AlClI<sub>3</sub> on Al-terminated Ni<sub>2</sub>Al<sub>3</sub>(10-11) | rev-vdW-DF2 (remark: an adsorbate has partly split; some starts fell apart, so it may be short-lived) | d<sub>min</sub>(Al_ads-Al_surf): 2.49 angstrom | d<sub>min</sub>(Cl–Al), adsorbate Cl to surface Al: 2.45 angstrom | d<sub>min</sub>(I–Al), adsorbate I to surface Al: 2.67 angstrom | Al–Cl bond distance in the adsorbate: 2.36 angstrom | longest Al-I bond length in the adsorbate: 3.19 angstrom